## AlN, complex of a germanium-on-aluminum substitution and interstitial nitrogen, charge -1, spin 1/2, about Cs symmetry, nucleus: N with 3 Al at 1.87 to 1.89 Å and 1 Ge at 1.96 Å, 1.96 Å from the atom with the most spin, mean of 2 alike
HSE06 hybrid DFT results
remark: this charge is never the stable one
¹⁴N HFC principal value A_ii (lowest in magnitude): 45.1 MHz
¹⁴N HFC principal value A_ii (second largest in magnitude): 45.4 MHz
A(¹⁴N) principal value (largest in magnitude): 63.2 MHz
core polarisation term of the ¹⁴N isotropic HFCC: -5.22 MHz